DFT results

Crystal & Space group & System & Functional & Result \\
\hline
Rb2ThBr2I4 & C2/m & in the unit cell of Cs2ThBr2I4 & r2SCAN & average electronic part of the relative permittivity 3.154; long-wavelength index of refraction (isotropic average) 1.776 \\
Ni5Ag & P4/mmm & - & r2SCAN+SOC & net spin moment 0.57 Bohr magnetons per atom \\